Calculated properties

the potassium praseodymium oxide KPrO2 in R-3m, #166 was studied in r2SCAN, where its strongest infrared line equals 216 cm-1, its strongest infrared line's intensity equals 2156 km/mol, its total infrared intensity equals 2723 km/mol and its highest polar longitudinal frequency equals 496 cm-1.
Within PBEsol, the iron cobalt germanide Fe4CoGe2 in R-3m, #166 is found to have a phonon-limited resistivity at 300 K of 20.0 μΩ cm.
Mobile electrons in barium niobium oxide Ba2Nb2O7 in Cmc2_1, #36 was studied in r²SCAN+SOC, where its Seebeck coefficient at 900 K (doping 1e+18 per cm³) equals -728 μV/K, its Seebeck coefficient at 900 K (doping 1e+19 per cm³) equals -530 μV/K, its Seebeck coefficient at 900 K (doping 1e+20 per cm³) equals -334 μV/K and its Seebeck coefficient at 900 K (doping 1e+21 per cm³) equals -154 μV/K.
Within r²SCAN+U, the lanthanum molybdenum oxide LaMoO4 in Cmcm, #63 (T/K = 600) is found to have a median speed (heat carriers along the best direction) of 2.6 km/s and a median lifetime (heat carriers along the best direction) of 1.8 ps.
the strontium platinum iridium oxide SrPtIrO6 in P312, #149 was studied in r²SCAN and HSE06, where its elastic constant (C11) equals 205 GPa, its elastic constant (C12) equals 116 GPa, its elastic constant (C13) equals 70.0 GPa, its elastic constant (C33) equals 104 GPa, its elastic constant (C44) equals 42.3 GPa and its elastic constant (C15) equals -11.7 GPa.
NH4V(NH3)O(PO4) in P2_1, #4 was studied in r²SCAN+U+rVV10 and HSE06, where its highest polar longitudinal frequency equals 3502 cm-1.
Fe2Ge3O8 in C2/m, #12 (T/K = 600) was studied in r²SCAN+U, where its lattice thermal conductivity equals 6.6 W/(m K), its isotopically pure lattice thermal conductivity equals 6.6 W/(m K), its lattice thermal conductivity in 100 nm grains equals 4.7 W/(m K), its lattice thermal diffusivity equals 1.9 mm²/s, its isochoric heat capacity equals 3.57 MJ/(m³ K) and its heat capacity weighted anharmonic linewidth percent of frequency equals 3.5.
Within r²SCAN and HSE06, Bi2Cu(SeO3)4 in P2_1/c, #14 is found to have a static dielectric constant of 16.0.
Within HSE06+SOC, As8Te9 in R-3m is found to have a undoped Seebeck coefficient (300 K) of -68 μV/K, a undoped Seebeck coefficient (600 K) of -46 μV/K and a undoped Seebeck coefficient (900 K) of -41 μV/K.
Within HSE06+SOC, Sb4Te3 in R-3m is found to have a undoped carriers of each sign (300 K) of 3e+19 per cm³, a undoped carriers of each sign (600 K) of 4.4e+19 per cm³ and a undoped carriers of each sign (900 K) of 7.2e+19 per cm³.
Within r²SCAN+SOC, mobile electrons in Y2CH2 in P-3m1, #164 (remark: The undoped crystal's own electrons and holes change the coefficient by 10 μV/K or more up to 10²¹ per cm³ at 300 K, up to 10²¹ at 600 K and up to 10²¹ at 900 K, and the second set's often at heavier doping and lower temperature too. Those values hang on the overlap, and on giving electrons and holes the same relaxation time. r2SCAN can close a real gap. HSE06 gives these bands no gap) is found to have a highest power factor over relaxation time (300 K) of 5.5 ×10¹⁰ W/(m K² s), a highest power factor over relaxation time (600 K) of 19 ×10¹⁰ W/(m K² s) and a highest power factor over relaxation time (900 K) of 33 ×10¹⁰ W/(m K² s).
Within r²SCAN+SOC, wurtzite-stannite Cu2HgGeS4 in Pmn2_1, #31 (remark: The undoped crystal's own electrons and holes change the coefficient by 10 μV/K or more up to 10¹⁹ per cm³ at 600 K and up to 10²⁰ at 900 K, and the second set's often at heavier doping and lower temperature too. Those values, of which some even have their sign reversed, hang on the gap, and on giving electrons and holes the same relaxation time. r2SCAN usually makes a gap too narrow. HSE06 gives these bands a gap of 1.18 eV) is found to have a undoped Seebeck coefficient (c, 300 K) of -534 μV/K, a undoped Seebeck coefficient (c, 600 K) of -262 μV/K and a undoped Seebeck coefficient (c, 900 K) of -178 μV/K.
Within r2SCAN, AgZnAsS3 in Cc, #9 (remark: signs depend on the cell's orientation) is found to have a piezoelectric strain coefficient (d11) of 3.1 pC/N, a piezoelectric strain coefficient (d12) of -1.6 pC/N, a piezoelectric strain coefficient (d13) of 0.0 pC/N, a piezoelectric strain coefficient (d15) of 8.9 pC/N, a piezoelectric strain coefficient (d24) of 11.0 pC/N and a piezoelectric strain coefficient (d26) of 6.1 pC/N.
Within r²SCAN+SOC, hole carriers in calcium platinum phosphide CaPtP in Pmc2_1, #26 (remark: The undoped crystal's own electrons and holes change the coefficient by 10 μV/K or more up to 10²⁰ per cm³ at 300 K, up to 10²⁰ at 600 K and up to 10²¹ at 900 K, and the second set's often at heavier doping and lower temperature too. Those values, of which some even have their sign reversed, hang on the overlap, and on giving electrons and holes the same relaxation time. r2SCAN can close a real gap. HSE06 gives these bands no gap) is found to have a Seebeck coefficient at 600 K (doping 1e+18 per cm³) of -33 μV/K, a Seebeck coefficient at 600 K (doping 1e+19 per cm³) of -31 μV/K, a Seebeck coefficient at 600 K (doping 1e+20 per cm³) of -8 μV/K and a Seebeck coefficient at 600 K (doping 1e+21 per cm³) of 40 μV/K.
Within r²SCAN+rVV10, Cu2HgGeTeSe3 in Cm, #8 is found to have a mean phonon frequency of 134 cm-1, a Debye temperature of the mean phonon frequency of 256 K, a widest phonon gap of 31 cm-1, a zero point energy of 24.8 meV/atom and an isochoric specific heat at 298 K of 0.250 J/(g K).
BaCuInSe3 in Cmcm was studied in r²SCAN+rVV10, where its mean phonon frequency equals 113 cm-1, its Debye temperature of the mean phonon frequency equals 216 K, its widest phonon gap equals 0 cm-1, its zero point energy equals 20.9 meV/atom and its isochoric specific heat at 298 K equals 0.263 J/(g K).
Within r²SCAN+rVV10, MnH2C6O4S in C2/c is found to have a mean phonon frequency (Mn) of 193 cm-1, a mean phonon frequency (H) of 1606 cm-1, a mean phonon frequency (C) of 885 cm-1, a mean phonon frequency (O) of 506 cm-1 and a mean phonon frequency (S) of 313 cm-1.
Within r²SCAN and HSE06, the lithium manganese tin sulfide Li2MnSnS4 in Pc, #7 is found to have an elastic constant (C46) of -0.1 GPa.
yttrium pyrogermanate in P4_32_12, #96 was studied in r2SCAN, where its elastic constant (C11) equals 264 GPa, its elastic constant (C12) equals 92.9 GPa, its elastic constant (C13) equals 84.0 GPa, its elastic constant (C33) equals 280 GPa, its elastic constant (C44) equals 42.4 GPa and its elastic constant (C66) equals 55.4 GPa.
Within r²SCAN+U, the cobalt vanadium oxide CoVO3 in P-1, #2 (T/K = 600) is found to have a lattice thermal conductivity (a) of 5.2 W/(m K), a lattice thermal conductivity (b) of 4.9 W/(m K) and a lattice thermal conductivity (c) of 4.5 W/(m K).
Within r²SCAN+rVV10, C10H16CdN6NiO2 in C2/c, #15 is found to have a mean phonon frequency (Cd) of 109 cm-1, a mean phonon frequency (Ni) of 267 cm-1, a mean phonon frequency (C) of 779 cm-1, a mean phonon frequency (O) of 541 cm-1, a mean phonon frequency (N) of 560 cm-1 and a mean phonon frequency (H) of 1712 cm-1.
Within r2SCAN, Ca2GaVO6 in P21/c is found to have a rms displacement at 298 K (Ca, a) of 0.085 Å, a rms displacement at 298 K (Ca, b) of 0.087 Å, a rms displacement at 298 K (Ca, c) of 0.086 Å, a rms displacement at 298 K (Ga, a) of 0.062 Å, a rms displacement at 298 K (Ga, b) of 0.062 Å and a rms displacement at 298 K (Ga, c) of 0.063 Å.
Within r²SCAN+rVV10 and r²SCAN, CdInPS in R3m, #160 (remark: signs depend on the cell's orientation) is found to have a piezoelectric strain coefficient (d15) of -3.4 pC/N, a piezoelectric strain coefficient (d22) of -1.9 pC/N, a piezoelectric strain coefficient (d31) of -1.5 pC/N and a piezoelectric strain coefficient (d33) of 3.6 pC/N.
HfZrC2 in R-3m was studied in r2SCAN, where its plasma energy equals 3.4 eV, its root mean square Fermi speed equals 0.69 ×10⁶ m/s, its states of both spins at Fermi level equals 0.12 per eV per atom, its electron phonon coupling lambda equals 0.19, its transport electron phonon coupling equals 0.22 and its phonon energy below which half of the transport coupling lies equals 56 meV.